{"formula": "Ru substituting for one Ir atom at a depth of 2.3 Å in Al/Ir-terminated IrAl(110)", "xc": "r2SCAN+rVV10 on rescaled rev-vdW-DF2 geometries", "remark": "the same calculation in rev-vdW-DF2 missed its lab check on pure metals", "formation energy of substitutional Ru on the Ir site (referenced to the elemental solids) [eV]": 0.36, "segregation energy E_seg with respect to the same type of site at a depth of 4.4 Å (negative if this site is favoured) [eV]": 0.21}
{"formula": "substrate-free HfO2 film 6 cation layers thick, cut parallel to the (110) plane of the tetragonal P42/nmc crystal", "case": "indices w.r.t. 3.6×3.6×5.2 Å cell, O swapped for 2 Cl on both sides, 1× per side per 26 Å²", "xc": "one-shot HSE06 on r2SCAN+rVV10 orbitals and geometries", "remark": "not checked against measurements", "total energy of the corresponding bulk phase relative to the bulk m-phase (P21/c) [meV per cation]": 155.5}
{"formula": "sinoite (N2OSi2)", "case": "pair made of a substitutional F impurity at the O site and a substitutional P impurity at the Si site, charge state -2", "xc": "DFT (r2SCAN)", "remark": "such values missed their lab check; the frozen core may make Si's shifts 10 to 20% too large", "initial-state Si 2p BE shift vs. pristine bulk (one atom, 3.3 Å from defect center) [eV]": -0.80}
{"formula": "Ni–Sn pair (neutral atoms, isolated)", "case": "most stable electronic state found, E = 0 for the dissociated atoms", "xc": "scalar-relativistic MP2", "remark": "not checked against measurements; far from CCSD(T), as second order isn't enough", "interatomic potential at 1.5 Å [eV]": 11.64, "interatomic potential at 1.6 Å [eV]": 5.191, "interatomic potential at 1.8 Å [eV]": -1.705, "interatomic potential at 2 Å [eV]": -4.407}
{"formula": "free-standing (110) slab of monoclinic (P21/c) Hf0.5Zr0.5O2 with 8 cation layers", "case": "alternating Hf/Zr planes, (1×2) surface cell, no adsorbates", "xc": "r2SCAN+rVV10", "remark": "not checked against measurements", "average bond length d_avg of O coordinated to 2 metal atoms at the surface with lower E_vac [Å]": 1.99, "avg. O Bader charge (bound to 2 cations, lower-E_vac face) [e]": -1.24, "average bond length d_avg of O coordinated to 3 metal atoms at the surface with lower E_vac [Å]": 2.11, "avg. O Bader charge (bound to 3 cations, lower-E_vac face) [e]": -1.31}
{"formula": "the gas-phase dissociative electron attachment e⁻ + MoO(OH) → MoO⁻ + OH", "xc": "PBE0-D3(BJ)//ωB97X-D3(BJ)", "remark": "not checked against measurements; a ground state's spin is unsure", "0 K thermochemical limit for the reaction [eV]": 3.90}
{"formula": "reaction Ti(CH3CH(CH3)O)4* → Ti(CH3CH(CH3)O)3* + CH3CH(CH3)O* on Si-terminated C54-TiSi2(111)", "xc": "harmonic transition-state theory on RPBE//rev-vdW-DF2", "log10 of the reverse rate constant in s⁻¹ at 300 °C, per site at unit coverages": -1.6, "log₁₀ of the surface reaction probability per collision from the gas phase at 300 °C": -22.8}
{"formula": "pair of C11b WSi2(110) leads with 2.8 × 10¹⁴ atoms cm⁻² of O between them", "case": "layers listed bottom to top, close-packed directions aligned", "xc": "DFT (r2SCAN)", "remark": "an idealized interface; a lower structure may exist", "Bader charge of interlayer O, averaged over atoms [e]": -1.60, "closest O-Si approach [Å]": 1.69, "closest O-W approach [Å]": 2.20}
{"formula": "parallel bilayer of WSi2N4 sliding from AbBcBbA BcCaCcB to AbBcBbA CaAbAaC stacking", "case": "stacking sequence read from the bottom up, capital letters denote anions", "xc": "optB86b-vdW", "remark": "not checked against measurements", "a (fixed at the monolayer value) [Å]": 2.908, "change in the electrostatic potential offset (upper vacuum plateau minus lower) [mV]": -282.0, "switchable 2D polarization (half the absolute change in out-of-plane dipole moment per unit area) [pC/m]": 1.249, "monolayer 2D elastic constant C11 [N/m]": 559.0, "monolayer 2D elastic constant C12 [N/m]": 156.9}
{"formula": "amorphous SiO2 surface bearing 4.1 OH groups per nm²", "case": "reaction O-H* + (O)2TaCl3* → (O)3TaCl2* + HCl (later ligand exchange; following O-H* + TaCl5 → O-TaCl4* + HCl and then O-H* + O-TaCl4* → (O)2TaCl3* + HCl; the grafted Ta is bonded to two O of the surface), 1.45 nm² surface cell", "xc": "ωB97M-V//r2SCAN+rVV10", "remark": "not checked against measurements; may be largely strain; one patch of a glass that a learned potential made", "energy change of reaction, final state = separated products [eV]": 0.89, "reaction energy, final state = products on the surface before desorption [eV]": 0.62, "E_des of the gaseous product [eV]": 0.27}
{"formula": "InN", "sg": "P63mc", "case": "growth-type intrinsic stacking fault (I1) on (0001)", "xc": "LDA on r2SCAN geometries", "remark": "not checked against measurements", "fault energy per unit area [mJ/m²]": 34.3}
{"formula": "exit-channel complex of the gas-phase MoOF4 + Si(NH2)4 → MoO(NH2)F3 + SiF(NH2)3 reaction", "case": "singlet; second reactant: a molecular model of an amino group; surface modeled: silicon nitride", "xc": "PBE0-D3(BJ)//ωB97X-D3(BJ)", "remark": "not checked against measurements", "enthalpy relative to the separated reactants at 298 K [kJ mol⁻¹]": -137.1}
{"formula": "the gas-phase protolysis MoCl5 + HI → MoCl4I + HCl", "xc": "r2SCAN-D4//ωB97X-D3(BJ)", "remark": "the same calculation in ωB97M-V missed its lab check on activation energies", "ΔH‡(298 K) relative to separated reactants on the doublet surface [kJ mol⁻¹]": 9.9}
{"formula": "an isolated pair of neutral P and Pt atoms", "case": "lowest electronic state found, head-on collision, by centre-of-mass energy", "xc": "scalar-relativistic MP2", "remark": "not checked against measurements; lacks spin-orbit coupling, which matters here", "distance of closest approach at 1 eV [Å]": 1.603, "distance of closest approach at 3 eV [Å]": 1.554, "distance of closest approach at 10 eV [Å]": 1.441, "distance of closest approach at 30 eV [Å]": 1.274, "distance of closest approach at 100 eV [Å]": 1.043}
{"formula": "the aqueous cleavage of the Si-Si bond of SiH-Si at a corner of a ten-atom cage cut from silicon and capped with H, as on a (111) face (a cluster model of silicon) by F⁻", "case": "3 further explicit waters, etchant at 1 mol/L, associative path", "xc": "LC-ωPBE-D3(BJ)/SMD//B3LYP-D4", "remark": "this method missed its lab check; the change with temperature is unreliable", "log10 of the pseudo-first-order Eyring rate constant per bond in s⁻¹ at 80 °C and 1 mol/L etchant": -8.3}
{"formula": "diffusion of the Ru vacancy along the coincidence interface of RuAl(110) with Ta-terminated WC-type TaN(0001)", "case": "6:10 heterointerface supercell, azimuthal angle 24.7°, misfit strain of 1.6% and -0.5% accommodated in TaN", "xc": "DFT (r2SCAN)", "remark": "this method missed its lab check; an idealized interface", "migration barrier Em, [001] direction [eV]": 2.04, "migration barrier Em, [1-10] direction [eV]": 2.04, "excess migration barrier over bulk for the easiest direction [eV]": -0.07, "migration barrier in the easiest direction minus the bulk's, plus the segregation energy [eV]": -0.30}
{"formula": "amorphous InGaZnO_x (In/Ga/Zn molar ratio 1/1/4)", "case": "O atom (neighbours Ga at 1.84 Å (which has 3 O), Ga at 1.89 Å (4 O), In at 2.14 Å (2 O); 3.08 Å from the defect) at an O vacancy holding one H (charge -1; as H on metal; the missing O was bonded to 1 Ga and 2 Zn; nearest metals Ga at 1.9 Å, Zn at 2.0 Å, Zn at 2.5 Å, Zn at 3.5 Å and Zn at 3.6 Å)", "xc": "HSE06 ΔSCF on r2SCAN geometries", "remark": "not checked against measurements; a learned potential made the glass; metals trap two of the electrons, and in HSE06 such forms are almost never as stable as charge +1; includes a lasting rearrangement of the glass; without the cell's charged background, about 0.2 eV higher per unit of positive charge", "oxygen 1s core-level binding energy minus its mean value in the film without defects [eV]": 0.38}
{"formula": "AlN in the NaCl (B1) structure containing 16.7% calcium and 8.33% tantalum on the metal sites", "case": "fully relaxed Al36Ca8Ta4N48 supercell, one special quasi-random structure", "xc": "HSE06 on r2SCAN+rVV10 geometries", "remark": "this method missed its lab check", "computed E_gap (counting any defect levels) [eV]": 2.48}
{"formula": "Al–Ba pair (neutral atoms, isolated)", "case": "different orbitals for different spins, lowest state found", "xc": "scalar-relativistic r2SCAN", "⟨S²⟩(R = 0.25 Å)": 3.75, "⟨S²⟩(R = 0.3 Å)": 3.75, "⟨S²⟩(R = 0.35 Å)": 3.76, "⟨S²⟩(R = 0.4 Å)": 3.76, "⟨S²⟩(R = 0.45 Å)": 0.77, "⟨S²⟩(R = 0.5 Å)": 3.76}
{"formula": "bare Si(100), with buckled dimers (p(2×2))", "case": "etch step Br2(g) → 2 Br (each on 1 Si) (Br2 breaking its Br-Br bond), 1.18 nm² cell", "xc": "r2SCAN+rVV10", "remark": "its k-points omit Γ, so the gap may be too wide", "pre-reaction highest occupied energy level of the slab with respect to vacuum [eV]": -5.35, "slab LUMO energy vs. vacuum before the reaction step [eV]": -4.90}
{"formula": "Hf(NEt2)4 adsorbed on hydroxylated monoclinic ZrO2(-111), with 4.5 bridging OH per nm²", "case": "coverage 0.56 per nm², reacted: HfC16H41N4 (with H from the surface, on O)", "xc": "HSE06-D3//r2SCAN+rVV10", "remark": "not checked against measurements; other products may be lower", "E_ads for reactive adsorption from the gas phase (negative if exothermic) [eV]": -2.41}
{"formula": "Rh", "sg": "Fm-3m", "case": "O atom adsorption on the (111) surface, hcp-hollow O, 3-fold coordinated by terrace Rh in the middle of a terrace 13.1 Å across, non-reconstructed (557) slab with close-packed A-type edges (square microfacets), 8.0 Å of step per O atom", "xc": "RPBE on rescaled PBEsol geometries", "remark": "not checked against measurements", "relative energy ΔE with respect to the most favorable terrace site [eV]": 0.09}
{"formula": "Cs adatom on free-standing O-doped 1H-MoS2 monolayer (one upper-face S replaced by O)", "xc": "r2SCAN+rVV10", "remark": "this method missed its lab check", "E_sheet + E_free atom − E_sheet+atom at the most stable site [eV]": 2.70, "ETS − E_free atom for penetration through the sheet [eV]": 10.85, "relative energy of the deepest site (zero: Cs atom in its bulk) [eV]": -1.92, "transition-state energy for passing through the sheet, relative to bulk Cs [eV]": 11.63, "lowest-energy-site energy with respect to an adatom on the pristine monolayer [eV]": -0.52, "transition-state energy for passing through the sheet, relative to an adatom on the pristine sheet [eV]": 13.03}
{"formula": "single W atom on freestanding 1H-phase MoSe2 monolayer with two Se vacancies on opposite faces at nearest sites", "xc": "r2SCAN+rVV10", "remark": "this method missed its lab check", "E_sheet + E_free atom − E_sheet+atom at the most stable site [eV]": 5.49, "ETS − E_free atom for penetration through the sheet [eV]": -3.14, "relative energy of the deepest site (zero: W atom in its bulk) [eV]": 2.87, "transition-state energy for passing through the sheet, relative to bulk W [eV]": 5.22, "lowest-energy-site energy with respect to an adatom on the pristine monolayer [eV]": -3.91, "transition-state energy for passing through the sheet, relative to an adatom on the pristine sheet [eV]": -1.55}
{"formula": "CTi", "sg": "Fm-3m", "case": "vacancy-mediated migration of Si, replacing titanium, with a titanium-site vacancy as its partner", "xc": "RPBE on r2SCAN geometries", "remark": "not checked against measurements", "Eb(solute–vacancy), with Eb > 0 for attraction [eV]": 0.83}
{"formula": "O vacancy close to the Si(001)/Si4O5N2 interface", "case": "0.8 Å into the amorphous Si4O5N2 from interface 1, total charge +1, reaction: among the atoms of Si-H-Si, a step that breaks Si-H and forms N-H", "xc": "HISS", "remark": "one path at one site in one model; a more direct path may be much lower; not checked against measurements", "activation energy of the forward reaction [eV]": 3.45, "reverse barrier [eV]": 1.88}
{"formula": "H adatom on Ru(10-11)", "xc": "RPBE//rev-vdW-DF2", "remark": "the same calculation in rev-vdW-DF2 missed its lab check", "formation energy referenced to gas-phase H2 [eV]": -0.53}
{"formula": "bare Mo(110)", "case": "reaction Ru(EtCp)2 → C14H17Ru* + H* (by C-H scission; Ru(EtCp)2 = bis(ethylcyclopentadienyl)ruthenium) at a full inhibitor layer of trimethoxy(propyl)silane (bound by Si(nPr)(OMe)3 → SiC5H13O2* + CH2O* + ½ H2; 2.0 per nm²), 1.54 nm² cell, gas at 10 Pa", "xc": "transition-state theory on optB88-vdW//r2SCAN+rVV10", "remark": "not checked against measurements; an unconfirmed saddle; with estimated vibrations", "Arrhenius activation energy of the reaction from the adsorbed state at 250 °C [eV]": 0.91, "log10 of the first-order rate constant for reaction of the adsorbed species, in s⁻¹, at 250 °C": 4.1, "base-10 logarithm of the reverse rate coefficient in s⁻¹ at 250 °C": 5.3, "log10 of the reactive sticking coefficient at 250 °C": -5.8}
{"formula": "amorphous Al2O3 with 7.2 F per nm²", "case": "ligand transfer F* + SiHCl(CH3)2 → H* + SiFCl(CH3)2, which hands H to a top Al atom (originally bonded to 2 O and 2 F), 1.11 nm² cell", "xc": "ωB97M-V//r2SCAN+rVV10", "remark": "r2SCAN+rVV10 missed its lab check on barriers; one patch of a glass that a learned potential made; the barrier may be largely the molecule's release from another site; the surface is metastable, as it has a lower form", "activation barrier relative to the adsorbed state [eV]": 1.28, "apparent activation barrier relative to the separated reactants [eV]": 0.37, "reverse barrier from the adsorbed products [eV]": 0.70, "effective barrier including desorption, defined as the largest rise from any state to a later state [eV]": 1.28}
{"formula": "TiN(111), with a full layer of O in the places of the next N", "case": "band of the symmetric Ti-O stretch of O bonded to three Ti (mixed with the motion of the slab's own bonds; the 2nd highest in wavenumber of 3 such; 11 modes per cell), cell area 0.9 nm²", "xc": "rev-vdW-DF2", "remark": "an idealized termination", "mean bond length ⟨r⟩ of the stretching bonds [Å]": 1.963}
{"formula": "polar orthorhombic (Pca21) HfO2 with Zr on 75% of the cation sites", "case": "zero pressure, single Zr24Hf8O64 SQS realization, uniform (no nucleation or domain walls) switching via Pbcm with through-plane O displacement past the cations", "xc": "r2SCAN+rVV10", "mean anion travel with respect to the cation sublattice [Å]": 0.693, "path-averaged dynamical charge of the anion [e]": -2.03}
{"formula": "gas-phase ion-pair formation e⁻ + BH(NEt2) → B(NEt2)⁺ + H⁻ + e⁻", "xc": "r2SCAN-D4//ωB97X-D3(BJ)", "remark": "not checked against measurements", "0 K thermochemical limit for the reaction [eV]": 10.10}